Calculated properties

1. aluminum nitride, Mg_Al-O_N pair, charge +1, spin 1/2, about Cs symmetry, nucleus: Al with 4 N at 1.89 Å, 2.89 Å from the atom with the most spin: DD-PBE0 on HSE06 geometries (remark: rough, as it's sensitive to the k-mesh; the isotropic part lacks core polarization) isotropic ²⁷Al hyperfine coupling a 8.27 MHz, axial ²⁷Al hyperfine coupling b (A∥ = a + 2b) 0.44 MHz
2. α-aluminum oxide (No. 167), Ni_i defect, charge +1, spin 1/2, about Ci symmetry, nucleus: Al with 6 O at 1.84 to 2.01 Å and 1 Ni at 2.18 Å, 2.18 Å from the atom with the most spin, mean of 2 alike: DFT-HSE06 (remark: the isotropic part lacks core polarization) isotropic ²⁷Al hyperfine coupling a -15.7 MHz, axial ²⁷Al hyperfine coupling b (A∥ = a + 2b) 0.91 MHz